First-principles data

Q: What does PET-OMat-S (machine-learned potential) give for a neutral Ta vacancy in cubic perovskite SrTaO3 (Pm-3m) (40-atom cell, from the pure elements)?
A: The formation energy is -0.12 eV.

Q: What does DFT (r2SCAN) give for a neutral carbon vacancy defect (Vac_C) in GeSi4C (P3m1) (24-atom simulation cell, with respect to the elemental phases)?
A: The formation energy is -0.72 eV.

Task: estimate the DFT (r2SCAN) result for a neutral zirconium vacancy defect (Vac_Zr) in tetragonal ZrO2 (zirconium-rich, 24 atoms/cell) (remark: doubtful: it includes the strain energy of another functional's geometry).
Answer: formation energy 16.90 eV

Q: What does DFT (r2SCAN) give for a neutral silicon-on-tin antisite defect (Si_Sn) (site 2 of 4) in SnSi2 (P3m1) (tin-rich, 36 atoms/cell)?
A: The formation energy is -0.46 eV.

Q: What does MACE-MPA-0 (machine-learned potential) give for a neutral oxygen vacancy defect (Vac_O) (site 3 of 4) in SnGe2SiO8 (Imm2) (36-atom simulation cell, with respect to the elemental phases)?
A: The formation energy is 4.28 eV.

Task: estimate the SevenNet-0 (machine-learned potential) result for a neutral platinum vacancy defect (Vac_Pt) in Pt2Sn3 (P63/mmc) (tin-rich, 30 atoms/cell).
Answer: formation energy 0.02 eV

Q: What does DFT (r2SCAN) give for a neutral Al interstitial in Ga2AlP2As (P3m1) (24-atom cell, from the pure elements) (remark: doubtful)?
A: The formation energy is 4.40 eV.

Q: What does DFT-PBE give for a neutral copper vacancy defect (Vac_Cu) (16-fold site) in cubic LuCu5 (copper-rich, 24 atoms/cell)?
A: The formation energy is 1.15 eV.

Task: estimate the PET-OMAD-S (machine-learned potential) result for a neutral zirconium self-interstitial (Zr_i) in ZrGeSb (P4/nmm) (24-atom simulation cell, with respect to the elemental phases).
Answer: formation energy 2.25 eV

Task: estimate the DFT-PBEsol result for a neutral C vacancy in Si5C (I-4m2) (54-atom cell, Si-rich) (remark: doubtful: the reference from which the result counts may be unsound).
Answer: formation energy 1.80 eV

Task: estimate the SevenNet-0 (machine-learned potential) result for a neutral nitrogen vacancy defect (Vac_N) (site 1 of 6) in InGa3Al2N6 (P3m1) (36-atom simulation cell, with respect to the elemental phases).
Answer: formation energy 0.94 eV

Q: What does DFT-PBE give for a neutral In vacancy (next to 1 As and 3 Sb) in In2AsSb (P3m1) (36-atom cell, from the pure elements)?
A: The formation energy is 1.96 eV.

Q: What does DFT-PBEsol give for a neutral B-on-P antisite in B6P (R-3m) (28-atom cell, P-rich)?
A: The formation energy is 4.50 eV.

Q: What does DFT (r2SCAN) give for a neutral S-on-W antisite in a sheet of WS2 (36-atom cell, S-rich) (remark: doubtful: it includes the strain energy of another functional's geometry)?
A: The formation energy is 3.93 eV.

Task: estimate the RPBE result for a neutral B vacancy (site 2 of 2) in AlBN2 (Cm) (under -0.5% of biaxial strain in the (001) plane (on the ordered crystal's own axes), 32-atom cell, from the pure elements) (remark: doubtful: it includes the strain energy of another functional's geometry).
Answer: formation energy 7.65 eV

Task: estimate the PBEsol+D3(BJ) result for a neutral Te vacancy in Hg2SeTe (R3m) (28-atom cell, from the pure elements) (remark: doubtful: it includes the strain energy of another functional's geometry).
Answer: formation energy 1.81 eV

Task: estimate the rev-vdW-DF2 result for a neutral S vacancy (site 2 of 3) in W2S3Se (P3m1) (24-atom cell, from the pure elements).
Answer: formation energy 3.46 eV

Task: estimate the PBE+D3 result for a neutral indium self-interstitial (In_i) in ordered In0.5Al0.5N (Cm) (36-atom simulation cell, with respect to the elemental phases) (remark: doubtful: it includes the strain energy of another functional's geometry).
Answer: formation energy 7.45 eV

Task: estimate the PET-OMAD-S (machine-learned potential) result for a neutral thallium vacancy defect (Vac_Tl) in Pt5TlSi (P4/mmm) (biaxially strained by +2.25% in the (001) plane (ordered-cell indices), supercell of 28 atoms, chemical potentials of the pure elements).
Answer: formation energy 2.26 eV

Q: What does DFT (r2SCAN) give for a neutral silver-on-lead antisite defect (Ag_Pb) in Ag5Pb2O6 (P-31m) (26-atom simulation cell, with respect to the elemental phases)?
A: The formation energy is 3.02 eV.

Q: What does DFT-PBEsol give for a neutral sulfur-on-carbon antisite defect (S_C) in In2CS (R3m) (28-atom simulation cell, with respect to the elemental phases)?
A: The formation energy is -2.60 eV.

Task: estimate the DFT (r2SCAN) result for a neutral lithium vacancy defect (Vac_Li) (site 1 of 3) in Li5TaO5 (C2/m) (33-atom simulation cell, with respect to the elemental phases) (remark: doubtful: it includes the strain energy of another functional's geometry).
Answer: formation energy 5.06 eV

Task: estimate the DFT-PBEsol result for a neutral boron self-interstitial (B_i) in B4NP3 (Pmm2) (32-atom simulation cell, with respect to the elemental phases) (remark: doubtful: it includes the strain energy of another functional's geometry).
Answer: formation energy 0.95 eV

Task: estimate the AM05 result for a neutral calcium-on-lead antisite defect (Ca_Pb) in CaPbB4C4 (I422) (40-atom simulation cell, with respect to the elemental phases) (remark: doubtful: it includes the strain energy of another functional's geometry).
Answer: formation energy -3.57 eV

Q: What does DFT-PBE give for a neutral aluminum vacancy defect (Vac_Al) (site 1 of 2) in GaAl2Sb3 (P3m1) (24-atom simulation cell, with respect to the elemental phases)?
A: The formation energy is 2.20 eV.

Q: What does LAK give for a neutral carbon interstitial defect (C_i) in RuO2 (P42/mnm) (ruthenium-rich, 24 atoms/cell) (remark: doubtful: it includes the strain energy of another functional's geometry)?
A: The formation energy is 2.57 eV.

Task: estimate the PW91 result for a neutral fluorine interstitial defect (F_i) in orthorhombic CaH2 (calcium-rich, 24 atoms/cell) (remark: doubtful: it includes the strain energy of another functional's geometry).
Answer: formation energy -3.02 eV

Task: estimate the rVV10 result for a neutral Te interstitial in Ge2Sc2Te5 (P-3m1) (36-atom cell, from the pure elements).
Answer: formation energy 2.27 eV

Task: estimate the DFT-PBEsol result for a neutral copper-on-thallium antisite defect (Cu_Tl) in Cu2TlTe2 (I4/mmm) (25-atom simulation cell, with respect to the elemental phases).
Answer: formation energy 1.53 eV

Q: What does DFT-PBEsol give for a neutral N vacancy (next to 3 Si) in Zr3Si3N8 (R3) (28-atom cell, from the pure elements)?
A: The formation energy is 4.64 eV.

Q: What does PET-OMat-S (machine-learned potential) give for a neutral Cs vacancy (6-fold site) in cubic Cs3AlF6 (Fm-3m) (40-atom cell, from the pure elements) (remark: doubtful: the cells may differ in a second way, such as a distortion that only some of them made, so their differences needn't come from the stated change)?
A: The formation energy is 4.11 eV.

Q: What does PET-OMat-S (machine-learned potential) give for a neutral silicon-on-carbon antisite defect (Si_C) (site 5 of 5) in 15R-SiC (R3m) (silicon-rich, 40 atoms/cell)?
A: The formation energy is 3.92 eV.